Compound  Space group  Functional  Hole conductivity effective mass (directional harmonic mean) [m_0]  Arithmetic mean of the Voigt and Reuss shear moduli [GPa]  Hill-averaged Young's modulus [GPa]  Energy of mixing ΔE_mix (reference states: Ag2Ga2STe3 and Ag2Al2STe3, both in space group C2) [meV atom⁻¹]  ν_H  Polycrystalline longitudinal elastic wave velocity v_l [km s⁻¹]
Ag2AlGaSTe3  P1  DFT (r2SCAN)  0.294  18.14  48.56  0.696  0.338  3.713